Computed values

Compound	System	Method	Remark	E_seg relative to an interstitial site in bulk Cu (negative if bound) [eV]
nitrogen impurity at the CSL Σ5 (210)[001] symmetric tilt boundary in fcc copper	substituting for Cu 1.1 Å from the boundary plane, one solute atom per 0.86 nm²	r²SCAN	this method missed its lab check	-0.36